DFT results

According to harmonic transition-state theory on RPBE//rev-vdW-DF2, the reaction Al(CH3CH(CH2)CH3)2(CH2CHCH2)* → Al(CH3CH(CH2)CH3)(CH2CHCH2)* + CH3CH(CH2)CH3* on Al/Co-terminated CoAl(110) (remark: a bond is so stretched that an adsorbate may be little more than its pieces; the program warned about an electronic state) has a log10 k$_{fwd}$ (s⁻¹) at 200 °C of 6.9, a log10 k$_{fwd}$ (s⁻¹) at 300 °C of 7.8 and a log10 k$_{fwd}$ (s⁻¹) at 400 °C of 8.4.
According to harmonic transition-state theory on rev-vdW-DF2, the reaction CH$_{2}$NC* + O* → CHNC* + OH* on the Mo(111) surface (remark: this method missed its lab check on barriers) has a log10 of the forward rate constant in s⁻¹ at 200 °C, per site at unit coverages of 2.8, a log10 of the forward rate constant in s⁻¹ at 300 °C, per site at unit coverages of 4.6, a log10 of the forward rate constant in s⁻¹ at 400 °C, per site at unit coverages of 5.8 and a log10 of the backward rate constant in site⁻¹ s⁻¹ at 300 °C and unit coverages of 6.8.
At the harmonic transition-state theory on RPBE//rev-vdW-DF2 level, the H-transfer step from adsorbed CNH to the Ru(0001) surface, CNH* → CN* + H* shows a log10 k$_{fwd}$ (s⁻¹) at 200 °C of 5.5, a log10 k$_{fwd}$ (s⁻¹) at 300 °C of 6.9, a log10 k$_{fwd}$ (s⁻¹) at 400 °C of 7.9 and a log10 of the backward rate constant in site⁻¹ s⁻¹ at 300 °C and unit coverages of 4.3.
At the harmonic transition-state theory on rev-vdW-DF2 level, the reaction SiHF* → SiF* + H* on Si-terminated C49-TiSi2(021) (axes a < c < b) (remark: this method missed its lab check on barriers) shows a log10 k$_{fwd}$ (s⁻¹) at 200 °C of 11.2, a log10 k$_{fwd}$ (s⁻¹) at 300 °C of 11.5, a log10 k$_{fwd}$ (s⁻¹) at 400 °C of 11.8 and a log10 of the backward rate constant in site⁻¹ s⁻¹ at 300 °C and unit coverages of 7.0.
According to harmonic transition-state theory on r2SCAN+rVV10//rev-vdW-DF2, the reaction Ta(N(CH3)2)2* → Ta(CH3NCH2)(N(CH3)2)* + H* on Al-terminated Al3Ta(110) (remark: the same calculation in rev-vdW-DF2 missed its lab check on barriers; the barrier may be too low, as DFT didn't follow the whole path) has a log10 k$_{fwd}$ (s⁻¹) at 200 °C of 10.9, a log10 k$_{fwd}$ (s⁻¹) at 300 °C of 11.2, a log10 k$_{fwd}$ (s⁻¹) at 400 °C of 11.3 and a log10 of the backward rate constant in site⁻¹ s⁻¹ at 300 °C and unit coverages of 10.2.
At the harmonic transition-state theory on r2SCAN+rVV10//rev-vdW-DF2 level, the reaction Ti(CH3CH(CH2)CH3)Br3* → TiBr3* + CH3CH(CH2)CH3* on Al-terminated Al3Ti(110) (remark: the same calculation in rev-vdW-DF2 missed its lab check on barriers) shows a log10 k$_{fwd}$ (s⁻¹) at 200 °C of 8.0, a log10 k$_{fwd}$ (s⁻¹) at 300 °C of 8.8 and a log10 k$_{fwd}$ (s⁻¹) at 400 °C of 9.4.
According to harmonic transition-state theory on rev-vdW-DF2, the reaction Ni(dmap)2* + H* → Ni(dmap)* + Hdmap* on Al/Ni-terminated NiAl(110) (Hdmap: 1-dimethylamino-2-propanol, dmap: 1-dimethylamino-2-propoxide) (remark: this method missed its lab check on barriers; a lower path, on which other bonds change too, may exist; only an estimate, as no saddle converged) has a log10 of the forward rate constant in s⁻¹ at 200 °C, per site at unit coverages of 9.6, a log10 of the forward rate constant in s⁻¹ at 300 °C, per site at unit coverages of 10.4, a log10 of the forward rate constant in s⁻¹ at 400 °C, per site at unit coverages of 10.9 and a log10 of the backward rate constant in site⁻¹ s⁻¹ at 300 °C and unit coverages of 4.8.
At the harmonic transition-state theory on rev-vdW-DF2 level, the reaction CH3OH* + O* → CH3O* + OH* on W(110) (remark: this method missed its lab check on barriers; a lower minimum lies just before the saddle) shows a log10 of the forward rate constant in s⁻¹ at 200 °C, per site at unit coverages of 10.1, a log10 of the forward rate constant in s⁻¹ at 300 °C, per site at unit coverages of 10.5 and a log10 of the forward rate constant in s⁻¹ at 400 °C, per site at unit coverages of 10.7.
According to harmonic transition-state theory on rev-vdW-DF2, surface decomposition of CH$_{3}$C* to CH$_{2}$C* + H* on the Al termination of θ-CuAl$_{2}$(001) (remark: this method missed its lab check on barriers; the surface itself rearranges) has a log10 k$_{fwd}$ (s⁻¹) at 200 °C of 0.5, a log10 k$_{fwd}$ (s⁻¹) at 300 °C of 2.7, a log10 k$_{fwd}$ (s⁻¹) at 400 °C of 4.2 and a log10 of the backward rate constant in site⁻¹ s⁻¹ at 300 °C and unit coverages of 7.8.
According to harmonic transition-state theory on r2SCAN+rVV10//rev-vdW-DF2, the dissociation of CH$_{3}$N* into CH$_{2}$N* and H* on the Si-terminated HfSi(210) surface (lattice parameters b < c < a) (remark: the same calculation in rev-vdW-DF2 missed its lab check on barriers) has a log10 k$_{fwd}$ (s⁻¹) at 200 °C of 3.5, a log10 k$_{fwd}$ (s⁻¹) at 300 °C of 5.0, a log10 k$_{fwd}$ (s⁻¹) at 400 °C of 6.2 and a log10 of the backward rate constant in site⁻¹ s⁻¹ at 300 °C and unit coverages of 9.8.
According to harmonic transition-state theory on rev-vdW-DF2, the reaction SiN(C(CH3)(NCH(CH3)2))(CH(CH3)2)* → iPr-amd* + Si* on Cu(111) (iPr-amd: N,N'-diisopropylacetamidinate) (remark: this method missed its lab check on barriers) has a log10 k$_{fwd}$ (s⁻¹) at 200 °C of 4.0, a log10 k$_{fwd}$ (s⁻¹) at 300 °C of 5.5, a log10 k$_{fwd}$ (s⁻¹) at 400 °C of 6.5 and a log10 of the backward rate constant in site⁻¹ s⁻¹ at 300 °C and unit coverages of 10.9.
According to harmonic transition-state theory on RPBE//rev-vdW-DF2, the surface dissociation step AlH$_{3}$F* + * → AlH$_{3}$* + F* on Al/Rh-terminated RhAl(110) has a log10 k$_{fwd}$ (s⁻¹) at 200 °C of 0.2, a log10 k$_{fwd}$ (s⁻¹) at 300 °C of 2.5, a log10 k$_{fwd}$ (s⁻¹) at 400 °C of 4.1 and a log10 of the backward rate constant in site⁻¹ s⁻¹ at 300 °C and unit coverages of 8.6.
At the harmonic transition-state theory on r2SCAN+rVV10//rev-vdW-DF2 level, I elimination from adsorbed cyclo[CH(SiI$_{3}$)CHCHCHCH] to adsorbed cyclo[CH(SiI$_{2}$)CHCHCHCH] plus adsorbed I on the Si-terminated CoSi$_{2}$(111) surface (remark: the same calculation in rev-vdW-DF2 missed its lab check on barriers) shows a log10 k$_{fwd}$ (s⁻¹) at 200 °C of 4.4, a log10 k$_{fwd}$ (s⁻¹) at 300 °C of 6.1, a log10 k$_{fwd}$ (s⁻¹) at 400 °C of 7.3, a log10 of the backward rate constant in site⁻¹ s⁻¹ at 300 °C and unit coverages of -6.7 and a log10 of the reactive sticking coefficient at 300 °C of -2.7.
According to harmonic transition-state theory on r2SCAN+rVV10//rev-vdW-DF2, the reaction Hf(N(CH3)2)(NH3)* → Hf(N(CH3)2)* + NH3* on Hf/N-terminated HfN(100) (remark: the same calculation in rev-vdW-DF2 missed its lab check on barriers; the program warned about an electronic state) has a log10 k$_{fwd}$ (s⁻¹) at 200 °C of 2.1, a log10 k$_{fwd}$ (s⁻¹) at 300 °C of 3.8, a log10 k$_{fwd}$ (s⁻¹) at 400 °C of 5.1 and a log10 of the backward rate constant in site⁻¹ s⁻¹ at 300 °C and unit coverages of 4.6.
At the harmonic transition-state theory on RPBE//rev-vdW-DF2 level, the reaction MoCl4* + SiH3* → MoCl3* + SiH3Cl* on Si-terminated tetragonal MoSi2(112) (remark: further bonds break past the saddle) shows a log10 of the forward rate constant in s⁻¹ at 200 °C, per site at unit coverages of 1.6, a log10 of the forward rate constant in s⁻¹ at 300 °C, per site at unit coverages of 3.2, a log10 of the forward rate constant in s⁻¹ at 400 °C, per site at unit coverages of 4.4 and a log10 of the backward rate constant in site⁻¹ s⁻¹ at 300 °C and unit coverages of -6.2.
At the harmonic transition-state theory on rev-vdW-DF2 level, the reaction Ti(N(CH3)2)3(Cp)* → Ti(cyclo[CCHCHCHCH])(N(CH3)2)3* + H* on N/Ti-terminated TiN(100) (remark: this method missed its lab check on barriers) shows a log10 k$_{fwd}$ (s⁻¹) at 200 °C of 4.5, a log10 k$_{fwd}$ (s⁻¹) at 300 °C of 5.7, a log10 k$_{fwd}$ (s⁻¹) at 400 °C of 6.5, a log10 of the backward rate constant in site⁻¹ s⁻¹ at 300 °C and unit coverages of -0.3 and a log10 of the reactive sticking coefficient at 300 °C of -6.4.
According to harmonic transition-state theory on optB88-vdW//rev-vdW-DF2, the reaction Rh(acac)(cod)* → Rh(CH3C(O)CHC(CH2)O)(cod)* + H* on Rh(111) precovered with 2.5 CH3 per nm² (1.57 nm² cell, acac: acetylacetonate, cod: 1,5-cyclooctadiene) (remark: the same calculation in rev-vdW-DF2 missed its lab check on clean surfaces' barriers; the layer rearranges into a higher form than its reference, and a lower one may exist; the search may have missed a lower arrangement of the layer; may be too fast, as any rise to the separated fragments isn't counted) has a log10 k$_{fwd}$ (s⁻¹) at 200 °C of 7.9, a log10 k$_{fwd}$ (s⁻¹) at 300 °C of 8.8 and a log10 k$_{fwd}$ (s⁻¹) at 400 °C of 9.4.
At the harmonic transition-state theory on rev-vdW-DF2 level, the PtSi(011) surface reaction cyclo[C(CH$_{3}$)(SiH$_{2}$)CHCHCHCH]* → cyclo[C(CH$_{3}$)(SiH)CHCHCHCH]* + H* (silicon termination, unit cell with b < a < c) (remark: this method missed its lab check on barriers; the saddle has no imaginary mode on a rigid slab) shows a log10 k$_{fwd}$ (s⁻¹) at 200 °C of 5.4, a log10 k$_{fwd}$ (s⁻¹) at 300 °C of 6.7, a log10 k$_{fwd}$ (s⁻¹) at 400 °C of 7.6 and a log10 of the backward rate constant in site⁻¹ s⁻¹ at 300 °C and unit coverages of 5.1.
At the harmonic transition-state theory on rev-vdW-DF2 level, the surface dissociation step CH$_{3}$CH(CH$_{3}$)NCHCH$_{3}$* + * → CH$_{3}$CH(CH$_{3}$)NCCH$_{3}$* + H* on Ni/Si-terminated NiSi(111) (remark: this method missed its lab check on barriers) shows a log10 k$_{fwd}$ (s⁻¹) at 200 °C of 8.5, a log10 k$_{fwd}$ (s⁻¹) at 300 °C of 9.4, a log10 k$_{fwd}$ (s⁻¹) at 400 °C of 10.0, a log10 of the backward rate constant in site⁻¹ s⁻¹ at 300 °C and unit coverages of 7.1 and a log10 of the reactive sticking coefficient at 300 °C of 0.0.
According to harmonic transition-state theory on RPBE//rev-vdW-DF2, the reaction NH$_{2}$* + O* → NH* + OH* on the Ir(111) surface has a log10 of the forward rate constant in s⁻¹ at 200 °C, per site at unit coverages of 2.9, a log10 of the forward rate constant in s⁻¹ at 300 °C, per site at unit coverages of 4.7, a log10 of the forward rate constant in s⁻¹ at 400 °C, per site at unit coverages of 5.9 and a log10 of the backward rate constant in site⁻¹ s⁻¹ at 300 °C and unit coverages of 4.6.
At the harmonic transition-state theory on RPBE//rev-vdW-DF2 level, the reaction Al(C2H5)* → Al* + C2H5* on Al/Sc-terminated Al3Sc(111) precovered with 13.8 Al per nm² (1.16 nm² surface supercell) (remark: the saddle has no imaginary mode on a rigid slab) shows a log10 k$_{fwd}$ (s⁻¹) at 200 °C of 2.8, a log10 k$_{fwd}$ (s⁻¹) at 300 °C of 4.5, a log10 k$_{fwd}$ (s⁻¹) at 400 °C of 5.6 and a log10 of the backward rate constant in site⁻¹ s⁻¹ at 300 °C and unit coverages of 9.7.
At the harmonic transition-state theory on r2SCAN+rVV10//rev-vdW-DF2 level, the reaction NO* → N* + O* on Si-terminated IrSi(011) (axes b < a < c) (remark: the same calculation in rev-vdW-DF2 missed its lab check on barriers) shows a log10 k$_{fwd}$ (s⁻¹) at 200 °C of 10.2, a log10 k$_{fwd}$ (s⁻¹) at 300 °C of 10.7, a log10 k$_{fwd}$ (s⁻¹) at 400 °C of 11.1 and a log10 of the backward rate constant in site⁻¹ s⁻¹ at 300 °C and unit coverages of 1.0.
According to harmonic transition-state theory on optB88-vdW//rev-vdW-DF2, C6* (chain) → CCCCC* + C* on Si-terminated NbSi$_{2}$(10$\bar{1}$2) (chain-C6: a chain of bare carbon atoms) (remark: the same calculation in rev-vdW-DF2 missed its lab check on barriers; the surface itself rearranges) has a log10 k$_{fwd}$ (s⁻¹) at 200 °C of -8.0, a log10 k$_{fwd}$ (s⁻¹) at 300 °C of -4.2, a log10 k$_{fwd}$ (s⁻¹) at 400 °C of -1.5 and a log10 of the backward rate constant in site⁻¹ s⁻¹ at 300 °C and unit coverages of 1.0.
At the harmonic transition-state theory on rev-vdW-DF2 level, the reaction Ni(cyclo[CCHCHCHCH])(CH2CHCH2)* → Ni(CH2CHCH2)* + cyclo[CCHCHCHCH]* on Ni-terminated δ-Ni2Si(100) (axes b < a < c) (remark: this method missed its lab check on barriers) shows a log10 k$_{fwd}$ (s⁻¹) at 200 °C of 7.5, a log10 k$_{fwd}$ (s⁻¹) at 300 °C of 8.4, a log10 k$_{fwd}$ (s⁻¹) at 400 °C of 9.1 and a log10 of the backward rate constant in site⁻¹ s⁻¹ at 300 °C and unit coverages of 12.3.
According to harmonic transition-state theory on r2SCAN+rVV10//rev-vdW-DF2, the reaction SiClCH2CHCH2* → CH2CHCH2* + SiCl* on Si-terminated MnP-type RhSi(011) (axes b < a < c) (remark: the same calculation in rev-vdW-DF2 missed its lab check on barriers) has a log10 k$_{fwd}$ (s⁻¹) at 200 °C of 4.6, a log10 k$_{fwd}$ (s⁻¹) at 300 °C of 6.3, a log10 k$_{fwd}$ (s⁻¹) at 400 °C of 7.4 and a log10 of the backward rate constant in site⁻¹ s⁻¹ at 300 °C and unit coverages of 7.7.
At the harmonic transition-state theory on RPBE//rev-vdW-DF2 level, the reaction Zr(N(CH3)2)2* → Zr(CH3NCH2)(N(CH3)2)* + H* on Si-terminated ZrSi2(021) (axes c < a < b) (remark: the barrier may be too low, as DFT didn't follow the whole path) shows a log10 k$_{fwd}$ (s⁻¹) at 200 °C of 2.8, a log10 k$_{fwd}$ (s⁻¹) at 300 °C of 4.6, a log10 k$_{fwd}$ (s⁻¹) at 400 °C of 5.8 and a log10 of the backward rate constant in site⁻¹ s⁻¹ at 300 °C and unit coverages of 2.6.